Formula & System & Functional & Remark & Highest stable charge [e] & Lowest stable charge [e] \\
\hline
tausonite (TiSrO$_{3}$) & Gd substituting for Sr (GdSr) & r2SCAN with HSE06 band edges & a further charge may be stable; this method missed its lab check & 1 & 0.00 \\